Calculated properties

formula & case & theory & shortest bond from adsorbate O to surface Cu [Å] \\
\hline
MeSO3H adsorbed on bare Cu(111) & associative (non-dissociative) adsorption at 1.14 nm⁻² & rev-vdW-DF2 & 2.21 \\